First-principles data

formula & symmetry & case & measured & functional & remark & result \\
\hline
trigonal CaMg$_{2}$AsSb & P3m1 & - & - & DFT (PBEsol) & - & a 4.491 Å; unit-cell parameter c 7.262 Å; ρ$_{calc}$ 3.736 g/cc; average nearest-neighbor distance 2.801 Å \\
monoclinic C$_{6}$H$_{8}$As$_{2}$ & P2$_{1}$/c & at 8 GPa & - & HISS+SOC & - & theoretical E$_{g}$ (direct) 1.731 eV; orientationally averaged effective hole mass (harmonic average) 0.370 m_e \\
orthorhombic Mg$_{2}$CuGaSe$_{4}$ (magnesium copper gallium selenide) & Aem2 & - & - & DFT (PBEsol) & - & ΔE relative to the I$\bar{4}$2m configuration 6.903 meV per atom; orientationally averaged effective hole mass (harmonic average) 0.376 m_e \\
cubic intermetallic CaYCu$_{4}$ & F$\bar{4}$3m & - & - & DFT (PBEsol) & - & compression modulus 85 GPa \\
cubic intermetallic Pt$_{2}$MnGa & Fm$\bar{3}$m & - & a = 6.16 Å (L21, 298 K) & DFT (r2SCAN) & - & ρ$_{calc}$ 14.42 g/cc; average nearest-neighbor distance 2.680 Å; a 6.189 Å; average distance from the Pt site to its 8 nearest neighbors 2.680 Å \\
orthorhombic PbH$_{3}$Br & Cmc2$_{1}$ & at 7.5 GPa & - & r²SCAN+D3(BJ) & doubtful & orientationally averaged effective hole mass (harmonic average) 0.657 m_e \\
cubic Cs$_{2}$NaTiCl$_{6}$ (cesium sodium titanium chloride) & Fm$\bar{3}$m & at 1.5 GPa & - & DFT (PBEsol) & doubtful: the average over energy may be far from the value at the Fermi level itself, and can even change the other way & DOS within ~0.2 eV of E$_{F}$ 0.703 states/eV per atom \\
Sn5Si2C7 & R3m & - & - & TM & - & DOS within ~0.4 eV of E$_{F}$ 0.251 states/eV per atom \\
SrFe2O6 & P63/mcm & - & - & DFT (PBEsol) & not the ground state & volume per atom 12.3 Å³/atom \\
rhombohedral TiSHCl & R3m & - & - & optB86b-vdW & - & average electron effective mass 1.60 m_e \\
tetragonal intermetallic LaPd$_{5}$Al$_{4}$ & P4/mmm & - & - & DFT (PBEsol) & - & DOS within ~0.2 eV of E$_{F}$ 0.355 states/eV per atom; polycrystalline shear modulus in the Voigt-Reuss-Hill approximation 51.24 GPa; E$_{VRH}$ 137.2 GPa; elastic stiffness constant C$_{11}$ 169.5 GPa; elastic stiffness constant C$_{12}$ 129.6 GPa; elastic stiffness constant C$_{13}$ 111.7 GPa \\
rhombohedral Fe$_{3}$CoSi$_{4}$ (iron cobalt silicide) & R3 & +3.6% biaxial strain in the (0001) plane & - & optB88-vdW & - & net spin moment 0.31 μB/atom \\
cubic TiFeCoGe (titanium iron cobalt germanide) & F$\bar{4}$3m & - & - & r²SCAN+rVV10 & - & volume per atom 11.9 Å³/atom \\
monoclinic ordered TiNiSi$_{0.5}$Ge$_{0.5}$ & P2$_{1}$/m & - & - & DFT (r2SCAN) & - & smallest first-neighbour distance of nickel 2.284 Å; maximum distance from Ni to its first-shell neighbors 2.986 Å \\
cubic intermetallic ZrRuFeAl & F$\bar{4}$3m & - & - & DFT (PBEsol) & - & elastic stiffness constant C$_{12}$ 128.2 GPa; elastic stiffness constant C$_{44}$ 89.30 GPa; maximum site-projected spin moment 0.634 μ_B; polycrystalline Poisson's ratio ν (Hill average) 0.295; polycrystalline longitudinal elastic wave velocity v$_{l}$ 6.164 km/s; transverse elastic wave velocity in the polycrystal 3.322 km/s \\
orthorhombic CCl$_{4}$ & Cmc2$_{1}$ & - & - & rMS-RPBEl & - & theoretical E$_{g}$ (direct) 5.269 eV \\
tetragonal intermetallic GdNiBi$_{2}$ & P4/nmm & - & - & PBEsol+SOC & - & net spin moment 1.73 μB/atom \\
brownmillerite-type Sr$_{2}$In$_{2}$O$_{5}$ & - & - & - & DFT (r2SCAN) & doubtful & orientationally averaged effective hole mass (harmonic average) 0.746 m_e \\
monoclinic ScHfFeGe$_{2}$ (scandium hafnium iron germanide) & C2/m & - & - & DFT (r2SCAN) & - & Debye temperature (elastic) 401.8 K \\
WVS2Se2 & P3m1 & - & - & LAK & - & DOS within ~0.2 eV of E$_{F}$ 0.553 states/eV per atom \\
Ta5CN4 & R-3m & at 3 GPa & - & DFT (r2SCAN) & - & DOS within ~0.2 eV of E$_{F}$ 0.339 states/eV per atom \\
triclinic C$_{12}$H$_{12}$F$_{4}$CuN$_{2}$ & P$\bar{1}$ & - & - & rVV10 & doubtful & orientationally averaged effective hole mass (harmonic average) 5.466 m_e \\
monoclinic Na$_{2}$VS$_{2}$F & C2/m & at 16 GPa & - & hybrid DFT (HSE06) & doubtful: it relaxed to a cell whose proportions differ from the given one's by over 8% & maximum site-projected spin moment 1.700 μ_B \\
monoclinic Hf$_{3}$Mo$_{4}$N$_{7}$ (hafnium molybdenum nitride) & C2/m & - & - & MACE-MPA-0 (machine-learned potential) & - & softest optical mode frequency at q = 0 (negative if unstable) 73.38 cm-1 \\